Computed values

TASK gives near-interface oxygen vacancy in a-Al2O3/a-SiO2 (1.7 Å into the amorphous SiO2 from interface 1, at a site bonded to 2 Si) (remark: one site in one model; shallow levels aren't counted) an equilibrium trap charge state with EF at Ev of a-Al2O3 of 2 e and a q(EF = E_CBM), a-Al2O3 of 0.00 e.